crystal, system, functional, remark, vibrational frequency in the harmonic approximation [1/cm]
"Si(100)-(2×1), with one H on each dimer atom", "band of the skeletal bend at B bonded to two Cl and Si (mixed with the skeletal bend at Si bonded to B and three Si; motion of the slab's own bonds; one mode per cell) at the reacting site after the step Si-H* + BCl3 → Si-BCl2* + HCl, 1.2 nm² cell", rev-vdW-DF2, "the product may have lower forms; less sure, as it couples to atoms that were held", 410